## CdSnO2 (P1), neutral Sn vacancy (site 1 of 3), 24-atom cell
r²SCAN+D3(BJ) results
mean radial shift ⟨Δr⟩ of the defect's first neighbours (negative if inward): 0.227 Å
largest host-atom relaxation distance: 0.409 Å

## MgCu2In (P63/mmc)
PBEsol results
calculated band gap Eg: 0.00 eV

## ordered In0.25Al0.75P0.25As0.75(11-20) slab (R3m), 6.1 Å film
LDA results
remark: doubtful: it includes the strain energy of another functional's geometry
E_surf: 0.94 J/m²

## Ti2Nb3Ge3 (P63/mcm), Mo substituting for Ti, 1 in 8
HSE06 results
remark: doubtful: the cells may differ in a second way, such as a distortion that only some of them made, so their differences needn't come from the stated change
substitution energy: 0.53 eV

## Lu3ScIn2F14 (Imm2)
r²SCAN results
ρ_calc: 5.563 g/cc
mean NN distance: 2.202 Å
a: 6.817 Å
b-axis lattice constant: 8.457 Å
unit cell dimension c: 11.03 Å
mean interatomic distance between scandium and its 7 nearest neighbouring atoms: 2.099 Å

## Bi2VSbO8 (I-4)
HSE06 results
polycrystalline shear modulus in the Voigt-Reuss-Hill approximation: 32.91 GPa
VRH Young's modulus: 91.30 GPa
ν_VRH: 0.387
polycrystalline longitudinal sound velocity: 4.866 km s⁻¹
transverse sound velocity vt of the polycrystalline aggregate: 2.088 km s⁻¹
elastic-constant Debye temperature TD: 297.4 K

## Ca2GaAl2 (C2/m), (010) surface, 6.7 Å film
HSE06 results
remark: doubtful: it includes the strain energy of another functional's geometry
E_surf: 0.90 J/m²

## CsFeS2O8 (P-3)
LDA results
remark: not the ground state; doubtful: it includes the strain energy of another functional's geometry
formation energy: -1.78 eV atom⁻¹